Computed values

| crystal | case | functional | remark | log₁₀ of the forward rate constant k_f (s⁻¹) at 200 °C | log₁₀ of the forward rate constant k_f (s⁻¹) at 300 °C | log₁₀ of the forward rate constant k_f (s⁻¹) at 400 °C |
|---|---|---|---|---|---|---|
| the reaction Mo(PhEt)2* → Mo(PhEt)* + PhEt* on Mo(321) precovered with 5.4 CO per nm² | 1.67 nm² cell, PhEt: ethylbenzene | harmonic transition-state theory on rev-vdW-DF2 | this method missed its lab check on clean surfaces' barriers; an adsorbate's ring lies on the surface, and has nearly left its metal; may be too fast, as any rise to the separated fragments isn't counted | 8.3 | 9.1 | 9.7 |
| the reaction Ir(CH2CHCH2)3* → Ir(CH2CHCH2)2* + CH2CHCH2* on Ir(111) precovered with 3.1 CH2CHCH2 per nm² | 1.61 nm² cell | harmonic transition-state theory on r²SCAN+rVV10//rev-vdW-DF2 | the same calculation in rev-vdW-DF2 missed its lab check on clean surfaces' barriers; may be too fast, as any rise to the separated fragments isn't counted | 7.5 | 8.6 | 9.4 |